Simulation summary

Within DFT (r2SCAN), PbZrO3 (Pbam) (remark: doubtful) is found to have a hole conductivity effective mass (directional harmonic mean) of 0.721 m₀.

Sr4Sn3O10 (#139) (+1.6% (100) biaxial strain) was studied in hybrid DFT (HSE06), where its calculated lowest direct bandgap equals 3.726 eV.

Within DFT (PBEsol), Rb2NaP (#194) is found to have an electron effective mass m* of 0.12 m₀.

Within DFT (PBEsol), ordered Ba0.5Sr0.5LaNO (#160) (R3m ordered phase, 10% dissimilar pairs) is found to have an energy per atom referenced to the R3m-ordered phase with 40% unlike pairs of 39.34 meV per atom.

IrCu (#141) was studied in DFT (PBEsol), where its compression modulus equals 271 GPa.

Sn3CdS4 (#215) was studied in GW (G₀W₀@HSE06), where its calculated E_g equals 0.99 eV.

YGa2AlN4 (#82) was studied in DFT (r2SCAN), where its volumetric mass density equals 5.121 g/cm³, its nearest-neighbor distance averaged over all atoms equals 1.970 Å, its unit-cell parameter a equals 4.692 Å, its c lattice constant equals 9.172 Å and its average of the 4 shortest interatomic distances from the Y site equals 2.217 Å.

Within DFT (r2SCAN), Hf2ZrNbO8 (#12) is found to have a formation energy per atom of -3.53 eV atom⁻¹.